fourth transition state in the aqueous cleavage of the Ge-Ge bond of Ge(OH)F2-GeH3 (a cluster model of germanium) by HF2⁻, 3 further explicit waters, etchant at 1 mol/L, associative path; at this point: 2 H transfers
functional: ωB97M-V/SMD//B3LYP-D4
net atomic charge of the germanium centre from intrinsic atomic orbitals: 1.91 e
charge of the departing Ge atom in the intrinsic atomic orbital basis: -0.32 e

second transition state in the aqueous cleavage of the Ge-Ge bond of GeH3-GeH3 (a cluster model of germanium) by water (helped by NH3), 3 further explicit waters, etchant at 1 mol/L, direct path with no adduct; at this point: H transfer
functional: ωB97M-V/SMD//B3LYP-D4
net atomic charge of the germanium centre from intrinsic atomic orbitals: 0.79 e
charge of the departing Ge atom in the intrinsic atomic orbital basis: -0.05 e